Computed values

Compound	Symmetry	System	Theory	Calculated VBM–CBM gap [eV]	observed
chalcopyrite zinc silicon arsenide	-	-	M06-SX	1.80	band gap = 1.7 eV (chalcopyrite, 300 K, direct)
ordered SnW0.5Mo0.5Se4	P3m1, #156	on the lattice of Sn2WMoS8	HSEsol	0.00	-
Cu2PtNi	Pmmm, #47	on the lattice of Ru2PtNi	PBEsol+DMFT	0.00	-
CaCuTeF	P4/nmm, #129	+1.5% biaxial strain in the (001) plane	HSE06 hybrid DFT	2.59	-
NaLiTe	P42/mmc, #131	-	DFT-LDA	2.28	-
Hf2VPt	Fm-3m	-	HSE06 hybrid DFT	0.00	-
Na2InSbI3Br3	P1, #1	-	evGW0@PBEsol	2.58	-
HfMoN2	P312, #149	-	HSE06 hybrid DFT	0.00	-